First-principles data

Nd2Ni2Ga (Immm)
functional: HISS
DOS within ~0.2 eV of E_F: 0.502 states/eV per atom
spin polarisation near the Fermi level: 4.45 %
maximum atom-resolved spin moment: 3.060 μB

Hf2TiVN2 (Pm)
functional: DFT-HSE06
DOS within ~0.2 eV of E_F: 0.296 states/eV per atom

MnPt2 (Immm), same cell size and shape as VPt2
functional: DFT-HSE06
DOS within ~0.2 eV of E_F: 0.419 states/eV per atom
spin polarisation near the Fermi level: -2.62 %
maximum atom-resolved spin moment: 4.273 μB

Sc2Cu2C (R-3m)
functional: DFT-PBEsol
DOS within ~0.2 eV of E_F: 0.413 states/eV per atom
shear modulus (VRH average): 37.27 GPa
Young's modulus E in the Hill approximation: 99.89 GPa
single-crystal elastic constant C11: 156.3 GPa
single-crystal elastic constant C12: 74.05 GPa
single-crystal elastic constant C13: 83.87 GPa

Pt6AuAs (Fm-3m)
functional: AM05
DOS within ~0.2 eV of E_F: 0.983 states/eV per atom

MoPt2 (Immm), uniaxial ε_[010] = -3%, ε_⊥ = 0
functional: DFT-PBEsol
DOS within ~0.2 eV of E_F: 0.581 states/eV per atom
mean Fermi velocity ⟨v_F⟩: 5.452 10⁵ m/s
energy difference ΔE with respect to the unstrained lattice: 20.15 meV atom⁻¹
uniaxial stress σ (positive in tension): -15.01 GPa

ZrHf2Ru (P4mm), on the lattice of ZrTa2Ru
functional: DFT-PBEsol
DOS within ~0.2 eV of E_F: 1.009 states/eV per atom
mean Fermi velocity ⟨v_F⟩: 4.028 10⁵ m/s
direction-averaged Drude plasma frequency: 5.558 eV
free-carrier plasma energy in the ab plane: 5.922 eV
Drude plasma energy ħω_p along the c axis: 4.745 eV
direction-averaged ρλ: 7.607 10⁻¹⁶ Ω m²

GaSb2BAs4 (P3m1)
functional: rev-vdW-DF2
DOS within ~0.2 eV of E_F: 0.404 states/eV per atom

CaPdLiZn (R3m)
functional: r2SCAN+SOC
DOS within ~0.2 eV of E_F: 0.436 states/eV per atom
mean Fermi velocity ⟨v_F⟩: 6.674 10⁵ m/s

PbSi3Ge4 (Pm)
functional: HLE17
DOS within ~0.2 eV of E_F: 0.008 states/eV per atom

HfPdGe2 (P4/mmm)
functional: HISS
DOS within ~0.2 eV of E_F: 0.412 states/eV per atom
mean Fermi velocity ⟨v_F⟩: 6.491 10⁵ m/s

Ti2SnS5Te (P1)
functional: optB86b-vdW
DOS within ~0.2 eV of E_F: 0.228 states/eV per atom

YScAu2Ge2 (P3m1), +1.6% biaxial strain in the (0001) plane, other dimensions held
functional: rev-vdW-DF2
remark: doubtful: the average over energy may be far from the value at the Fermi level itself, and can even change the other way
DOS within ~0.2 eV of E_F: 0.264 states/eV per atom

SrRhSb (P63/mmc)
functional: r2SCAN+rVV10
DOS within ~0.2 eV of E_F: 0.845 states/eV per atom

molybdenum (Cccm)
functional: DFT-PBEsol
DOS within ~0.2 eV of E_F: 1.083 states/eV per atom

ZnNi2Si2 (I4/mmm)
functional: DFT-HSE06
DOS within ~0.2 eV of E_F: 0.336 states/eV per atom

BaTa2P2 (I4/mmm)
functional: DFT-r2SCAN
DOS within ~0.2 eV of E_F: 0.403 states/eV per atom
direction-averaged Drude plasma frequency: 4.022 eV
free-carrier plasma energy in the ab plane: 4.542 eV
Drude plasma energy ħω_p along the c axis: 2.697 eV
direction-averaged ρλ: 18.70 10⁻¹⁶ Ω m²
in-plane ρλ product: 15.55 10⁻¹⁶ Ω m²

full-Heusler TiPd2Sn
functional: BEEF-vdW
DOS within ~0.2 eV of E_F: 0.651 states/eV per atom
mean Fermi velocity ⟨v_F⟩: 3.257 10⁵ m/s

Hf2NbCN2 (I4/mmm)
functional: optB88-vdW
DOS within ~0.2 eV of E_F: 0.286 states/eV per atom

TaB (Cmcm)
functional: AM05
DOS within ~0.2 eV of E_F: 0.213 states/eV per atom
mean Fermi velocity ⟨v_F⟩: 6.543 10⁵ m/s

Ru2RhNi (P2/m)
functional: r2SCAN+rVV10
remark: doubtful: the average over energy may be far from the value at the Fermi level itself, and can even change the other way
DOS within ~0.2 eV of E_F: 1.258 states/eV per atom

ordered RuAl0.5Ga0.5 (P4/mmm)
functional: r2SCAN+rVV10
DOS within ~0.2 eV of E_F: 0.789 states/eV per atom
mean Fermi velocity ⟨v_F⟩: 4.911 10⁵ m/s

MoFe2AlN (P4/mmm)
functional: DFT-PBEsol
DOS within ~0.2 eV of E_F: 0.597 states/eV per atom
spin polarisation near the Fermi level: -39.26 %
shear modulus (VRH average): 120.3 GPa
Young's modulus E in the Hill approximation: 304.9 GPa
single-crystal elastic constant C11: 389.9 GPa
single-crystal elastic constant C12: 123.6 GPa

CaCu2GaSi (I4mm)
functional: DFT-PBEsol
DOS within ~0.2 eV of E_F: 0.402 states/eV per atom
shear modulus (VRH average): 37.25 GPa
Young's modulus E in the Hill approximation: 98.10 GPa
single-crystal elastic constant C11: 159.3 GPa
single-crystal elastic constant C12: 30.10 GPa
single-crystal elastic constant C13: 71.23 GPa